First-principles data

- an O vacancy near the interface of amorphous La2O3 on amorphous SiO2, 4.6 Å into the amorphous SiO2 from interface 2, at a site bonded to 2 Si: DFT-HSE06 (remark: one site in one model; one charge is only metastable; the defect moves or rebonds away from this site; includes a wider rearrangement of the stack; not converged with the cell's size; an unsure charge correction; this method missed its lab check) (+2/+1) charge transition level above the a-La$_{2}$O$_{3}$ VBM 6.86 eV, CTL (+2/+1) depth below the a-La$_{2}$O$_{3}$ CBM -2.14 eV, (+2/+1) charge transition level above the a-SiO$_{2}$ VBM 9.07 eV, CTL (+2/+1) depth below the a-SiO$_{2}$ CBM -1.60 eV
- perovskite PbTiO3 with 1 Zr for Ti in 8 formula units, stress-free, space group P4mm, pseudocubic axes a ≤ b ≤ c: DFT-PBEsol (remark: not checked against measurements; functionals give different forms of the perovskite cell; the cell is polar, so this may be a frozen ferroelectric's response; includes local shifts around the defects) formal-charge ionic polarization 60.8 μC/cm²